Calculations on orthorhombic HfTiCN (space group #31) with BEEF-vdW yield a formation energy of -1.0 eV/atom. With r2SCAN meta-GGA, we obtain for orthorhombic K$_2$Li$_2$HfTe$_4$ (space group #21) a hole mass (harmonic mean over directions) of 0.675 m_e. With r2SCAN0, we obtain for orthorhombic Cs$_2$Ni$_2$CoS$_4$ (space group #69) a volume of 25 Å³/atom. With r2SCAN meta-GGA, we obtain for trigonal TiPd$_2$O$_6$ (space group #162) (remark: without LO-TO splitting) a highest zone-center phonon frequency of 717 cm-1. Calculations on Sc2Te2S (space group R-3m) with vdW-DF-C09 yield a formation energy of -1.6 eV/atom. With PET-OMat-S (machine-learned potential), we obtain for triclinic Na$_2$Au$_2$Ba$_2$TeSe$_3$ (space group #1) a bulk modulus of 26 GPa. Calculations on trigonal CsCaLaI$_6$ (space group #149) with DFT-LDA (remark: doubtful: it relaxed to a cell whose proportions differ from the given one's by over 8%) yield a hole mass (harmonic mean over directions) of 1.462 m_e, a shear modulus (Hill average) of 3.41 GPa, a Young's modulus (Hill average) of 9.46 GPa, an elastic constant C11 of 23.75 GPa and an elastic constant C12 of 14.76 GPa. With HSEsol, we obtain for tetragonal CsBaAs (space group #129) a calculated smallest direct gap of 1.317 eV. Calculations on cubic In$_3$AlN$_4$ (space group #215) (+2% biaxial strain in the (001) plane) with r2SCAN+rVV10 yield a volume of 14 Å³/atom. Calculations on Pt3Au2Cu (space group P-3m1) (-1.5% uniaxial strain along [1-100]) with HSE06 hybrid DFT yield a calculated band gap of 0.0 eV. With r2SCAN meta-GGA, we obtain for orthorhombic boron sulfide (B$_2$S$_3$) (space group #36) (+1% uniaxial strain along [100], other dimensions held) a lowest optical phonon at the zone centre (negative if imaginary) of 160.2 cm⁻¹, a mean electronic relative permittivity of 6.650 and a long-wavelength refractive index (mean over directions) of 2.579. With GW (G0W0@HSE06), we obtain for triclinic Sb$_2$SnSe$_5$ (space group #1) (-0.8% biaxial strain in the (001) plane) a calculated band gap of 2.5 eV.